Task: estimate the EAM (force field) result for the (11-20) surface of CoPdNi2 in P-6m2 (3.8 Å film).
Answer: surface energy per unit area 1.93 J m⁻²

Task: estimate the LDA result for the Mo₂Sb₃(100) surface in C2/m (film thickness 11.8 Å) (remark: doubtful: it includes the strain energy of another functional's geometry).
Answer: surface energy per unit area 0.87 J m⁻²

Q: What does PBEsol give for the (010) surface of CoCu2Al in C2/m (6.7 Å film)?
A: The surface energy per unit area is 2.21 J m⁻².

Task: estimate the HSE06 result for the CePdAl₃(100) surface in I4mm (film thickness 6.4 Å) (remark: doubtful: it includes the strain energy of another functional's geometry).
Answer: surface energy per unit area 1.52 J m⁻²

Q: What does PET-OMat-S (machine-learned potential) give for the Pt₃Ni₇(110) surface in Pmm2 (film thickness 8.4 Å)?
A: The surface energy per unit area is 1.77 J m⁻².

Task: estimate the r²SCAN+SOC result for the (100) surface of FrCdP in P4/nmm (11.2 Å film) (remark: doubtful: it includes the strain energy of another functional's geometry).
Answer: surface energy per unit area 0.41 J m⁻²

Q: What does WC give for the RuIr(101̄0) surface in P3̄m1 (film thickness 4.7 Å) (remark: doubtful: it includes the strain energy of another functional's geometry)?
A: The surface energy per unit area is 2.96 J m⁻².

Task: estimate the r2SCAN result for the CaZn₂Si₂(100) surface in I4/mmm (film thickness 6.3 Å).
Answer: surface energy per unit area 0.99 J m⁻²

Task: estimate the r2SCAN result for the TaPd₅Zn₄(110) surface in P4/mmm (film thickness 4.0 Å).
Answer: surface energy per unit area 1.71 J m⁻²

Q: What does WC give for the Co₃Ag₂Al(100) surface in C2/m (film thickness 4.1 Å) (remark: doubtful: it includes the strain energy of another functional's geometry)?
A: The surface energy per unit area is 2.06 J m⁻².

Q: What does PBEsol give for the BaMnCoP₂(100) surface in I4̄m2 (film thickness 5.7 Å)?
A: The surface energy per unit area is 1.58 J m⁻².

Task: estimate the r²SCAN+SOC result for the (100) surface of LaIrSn3 in I4mm (11.9 Å film).
Answer: surface energy per unit area 0.80 J m⁻²

Q: What does SCAN+rVV10 give for the SrMgSn(100) surface in Pnma (film thickness 8.1 Å) (remark: doubtful: it includes the strain energy of another functional's geometry)?
A: The surface energy per unit area is 1.06 J m⁻².

Task: estimate the PBEsol result for the (110) surface of MgZrAg in P4/nmm (11.6 Å film).
Answer: surface energy per unit area 1.40 J m⁻²

Task: estimate the r2SCAN result for the WMoCrC₃(112̄0) surface in P3m1 (film thickness 4.3 Å).
Answer: surface energy per unit area 3.63 J m⁻²

Q: What does PBEsol give for the Ni₂AgSn(010) surface in Ama2 (film thickness 9.6 Å)?
A: The surface energy per unit area is 1.11 J m⁻².

Task: estimate the PBEsol result for the Rb₂NiAs₂(100) surface in Cmcm (film thickness 13.5 Å).
Answer: surface energy per unit area 0.29 J m⁻²

Task: estimate the r2SCAN result for the (11-20) surface of LaZnAsN in R3m (5.9 Å film).
Answer: surface energy per unit area 0.84 J m⁻²

Task: estimate the PBEsol result for the (001) surface of MnP-type NiSi in Pnma (8.3 Å film).
Answer: surface energy per unit area 2.13 J m⁻²

Task: estimate the PBEsol+D3(BJ) result for the (110) surface of Au2GeBi2 in P-1 (7.7 Å film) (remark: doubtful: it includes the strain energy of another functional's geometry).
Answer: surface energy per unit area 0.92 J m⁻²

Task: estimate the r²SCAN+rVV10 result for the (10-11) surface of AlB2-type MgB2 in P6/mmm (10.6 Å film).
Answer: surface energy per unit area 2.10 J m⁻²

Task: estimate the r²SCAN+rVV10 result for the (001) surface of Fe2Ir in C2/m (5.8 Å film).
Answer: surface energy per unit area 2.98 J m⁻²

Q: What does PBEsol give for the (0001) surface of MnPt3 in P63/mmc (9.0 Å film)?
A: The surface energy per unit area is 1.84 J m⁻².

Q: What does r2SCAN give for the CaAl₂Se₄(100) surface in I422 (film thickness 3.7 Å)?
A: The surface energy per unit area is 0.22 J m⁻².

Task: estimate the optPBE-vdW result for the CmCl₃(0001) surface in P6₃/m (film thickness 8.2 Å) (remark: doubtful: it includes the strain energy of another functional's geometry).
Answer: surface energy per unit area 0.42 J m⁻²

Q: What does PET-MAD-S 1.6+D3(BJ) (machine-learned potential) give for the LiCaGaF₆(112̄0) surface in P312 (film thickness 10.2 Å)?
A: The surface energy per unit area is 0.89 J m⁻².

Task: estimate the LDA result for the Ba₂Bi₂S₅(100) surface in C2/m (film thickness 11.8 Å) (remark: doubtful: it includes the strain energy of another functional's geometry).
Answer: surface energy per unit area 0.40 J m⁻²

Task: estimate the r2SCAN result for the SrMg₂Ag₂Sn₂(101̄0) surface in R3̄m (film thickness 6.8 Å).
Answer: surface energy per unit area 0.95 J m⁻²

Q: What does MACE-MPA-0 (machine-learned potential) give for the CoPdSi₄(112̄0) surface in R3̄m (film thickness 7.7 Å)?
A: The surface energy per unit area is 1.29 J m⁻².

Task: estimate the HSE12 result for the Sc₆RuGa₂(101̄0) surface in P6̄2m (film thickness 6.6 Å) (remark: doubtful: it includes the strain energy of another functional's geometry).
Answer: surface energy per unit area 1.43 J m⁻²

Q: What does PET-OMat-S (machine-learned potential) give for the Sc₃Rh(010) surface in Pnma (film thickness 12.6 Å)?
A: The surface energy per unit area is 1.04 J m⁻².

Task: estimate the HSE06 result for the CaScHf₂N₄(110) surface in Imma (film thickness 11.4 Å) (remark: doubtful: it includes the strain energy of another functional's geometry).
Answer: surface energy per unit area 1.21 J m⁻²